First-principles data

Substitutional manganese (Mn_{Ni}) in Ni (nickel) was studied in DFT (PBEsol), where its local moment of the impurity atom equals 2.8 μB and its defect-induced magnetic moment change ΔM equals 2.2 μB.
Within RPBE, substitutional silver (Ag_{Co}) in α-cobalt metal is found to have a local moment of the impurity atom of 0.1 μB and a defect-induced magnetic moment change ΔM of -1.8 μB.